crystal, symmetry, system, functional, highest local vibrational mode (LVM) frequency with only this atom allowed to move [cm-1], second-highest vibrational wavenumber from the single-atom partial Hessian (all other atoms frozen) [cm-1], lowest vibrational wavenumber from the single-atom partial Hessian (all other atoms frozen) [cm-1]
4H-SiC, -, "S at the C position, 4H polytype, charge 0, Cs symmetry, atom: the defect's S, with 4 Si as neighbours", DFT (r2SCAN), 416, 413, 334
wurtzite AlN, P63mc, "interstitial N next to interstitial N, charge 0, C1 symmetry, atom: the other of the defect's two N, with 2 N and 3 Al as neighbours", DFT (r2SCAN), 1136, 996, 463